{"formula": "NbMo2CrN4", "sg": "P2/m", "case": "+2.25% uniaxial strain along [100], other dimensions held", "xc": "GGA-PBEsol", "spin polarization near EF [%]": -6.38, "energy relative to the unstrained structure [meV/atom]": 7.900, "tension-positive uniaxial stress [GPa]": 11.84}